At the DFT (r2SCAN) level, KPt5 (20-21) (P6/mmm) shows a surface energy per unit area of 1.30 J m⁻².
At the DFT (r2SCAN) level, Sc2Co3Al (P6_3/mmc) shows a largest atomic magnetic moment of 1.64 Bohr magnetons, a net magnetization of 0.49 T, a spin polarization ratio at the Fermi energy (absolute value) of 49 % and a magnetic energy difference ΔE = E_other − EFM (lowest-energy other order) of 6 meV per magnetic atom.
According to r²SCAN+rVV10, BaCu2SiTe2Se2 (P3_121) has an incompressibility of 49 GPa.
At the r²SCAN+U+rVV10 level, Ba2NiF6 (P-3m1) shows a density of 5.86 g/cm^3 and a formation energy with respect to competing phases of -22 meV/atom.
At the DFT (r2SCAN) level, AgHF2 (Pa-3) shows a magnetization M of 0.00 μB/atom.
At the r²SCAN+rVV10 level, Al2SnSe4 (C2/c) shows a formation energy from the elements of -0.84 eV/atom.
At the r²SCAN+rVV10 level, LiAl7As6S2 (P-4m2) shows a density of 3.36 g/cm^3, a formation energy with respect to competing phases of 23 meV/atom and a cohesive energy (E_coh) of 4.07 eV/atom.
At the DFT (r2SCAN) level, the (0001) surface of ZnGeWO6 (P312) shows a surface energy per unit area of 0.51 J m⁻².